{"compound": "monoclinic ordered PtS0.75SeTe0.25", "space_group": "Pm, no. 6", "system": "nanosheet, layer count 1", "method": "PBE+D3(BJ)", "mean distance to the nearest neighbour [Å]": 2.459, "height between the outermost atoms [Å]": 7.661, "lattice constant a [Å]": 3.699, "lattice constant b [Å]": 6.406}
{"compound": "trigonal AlN3Sc2(10-10)", "space_group": "P-3m1, no. 164", "system": "t_film = 10.8 Å", "method": "PBE", "mean distance to the nearest neighbour [Å]": 2.035, "distance between the film's outermost nuclei [Å]": 9.468, "shortest distance between two atoms [Å]": 1.891}
{"compound": "trigonal tellurium(0001)", "space_group": "P3121, no. 152", "system": "t_film = 7.9 Å", "method": "PBE", "remark": "doubtful", "mean distance to the nearest neighbour [Å]": 2.760, "shortest distance between two atoms [Å]": 2.760}
{"compound": "monoclinic CdMgO6Zn4(010)", "space_group": "Cm, no. 8", "system": "t_film = 5.0 Å", "method": "PBE", "mean distance to the nearest neighbour [Å]": 1.930, "distance between the film's outermost nuclei [Å]": 3.708, "shortest distance between two atoms [Å]": 1.870}
{"compound": "tetragonal CoFe2Ni(100)", "space_group": "I-4m2, no. 119", "system": "t_film = 3.5 Å", "method": "PBEsol", "mean distance to the nearest neighbour [Å]": 2.340, "distance between the film's outermost nuclei [Å]": 1.900, "shortest distance between two atoms [Å]": 2.320}
{"compound": "CoNiSi2", "space_group": "P21", "system": "(100) surface, 8.9 Å film", "method": "PBE", "mean distance to the nearest neighbour [Å]": 2.272, "distance between the film's outermost nuclei [Å]": 7.926, "shortest distance between two atoms [Å]": 2.216}
{"compound": "BiTaS2Se2", "space_group": "Cm", "system": "sheet, 2 layers", "method": "PBE+D3(BJ)", "mean distance to the nearest neighbour [Å]": 2.548, "height between the outermost atoms [Å]": 9.694, "mean spacing of the layers [Å]": 6.103}
{"compound": "tetragonal O6SnSr2Ti(100)", "space_group": "I4/m, no. 87", "system": "t_film = 11.3 Å", "method": "PBE", "mean distance to the nearest neighbour [Å]": 2.062, "distance between the film's outermost nuclei [Å]": 10.79, "shortest distance between two atoms [Å]": 1.765}
{"compound": "monoclinic ordered Sc0.5Al0.5N(100)", "space_group": "C2/m, no. 12", "system": "t_film = 6.6 Å", "method": "PBE", "mean distance to the nearest neighbour [Å]": 2.094, "distance between the film's outermost nuclei [Å]": 4.419, "shortest distance between two atoms [Å]": 2.045}
{"compound": "vacancy-ordered double perovskite Cs2SnCl6", "space_group": "Fm-3m", "system": "(111) surface, 18.6 Å film", "method": "r2SCAN", "mean distance to the nearest neighbour [Å]": 2.724, "distance between the film's outermost nuclei [Å]": 14.93, "shortest distance between two atoms [Å]": 2.446}
{"compound": "trigonal ordered Cd0.5Hg0.5Se(11-20)", "space_group": "P3m1, no. 156", "system": "t_film = 8.8 Å", "method": "PBE", "mean distance to the nearest neighbour [Å]": 2.637, "distance between the film's outermost nuclei [Å]": 7.022, "shortest distance between two atoms [Å]": 2.608}
{"compound": "AlAs (aluminum arsenide)", "system": "slab cut parallel to the (110) plane, thickness ~12 Å, N replacing the outermost As atoms", "method": "PBE", "mean distance to the nearest neighbour [Å]": 2.213, "height between the outermost atoms [Å]": 8.703, "distance from a replaced site to the nearest atom of the rest of the film [Å]": 1.865}